Computed values

[r²SCAN] Mn2Fe2AlB4 [Immm, No. 71]: magnetic moment = 0.77 μB per atom